DFT results

DFT-LDA gives Mo<sub>2</sub>IrRh (space group P4/mmm, no. 123) (remark: doubtful: it includes the strain energy of another functional's geometry) an energy of mixing from MoIr and MoRh in the P4/mmm structure of -2.793 meV/atom.

RPA@r2SCAN predicts that Mo<sub>4</sub>IrRh<sub>3</sub> (space group I4/mmm, no. 139) has an energy of mixing from MoIr and MoRh in the P4/mmm structure of -25.39 meV/atom.